Calculations on Li2TaVO6 [C2/m] (on the lattice of Li2TaNbO6) with r2SCAN0 yield a calculated min. direct gap of 4.053 eV. Calculations on K2AgAlCl6 [Fm-3m] (-0.8% biaxial strain in the (001) plane) with GLLB-SC yield a conduction-band effective mass of 0.35 m_0. Calculations on BaCu3Ga4 [P4/mmm] (ε_biax = +0.5% in the (001) plane) with PBE yield an a-axis lattice constant of 4.355 angstrom, a length of lattice vector c of 8.217 angstrom, a ρ of 6.466 g/cm3, a mean NN distance of 2.675 angstrom, a minimum first-shell distance around Ga of 2.576 angstrom and a largest Ga–ligand distance in the first coordination shell of 3.079 angstrom. Calculations on Pb2ZrSnO6 [P4/mmm] with PBE yield a calculated min. direct gap of 2.374 eV.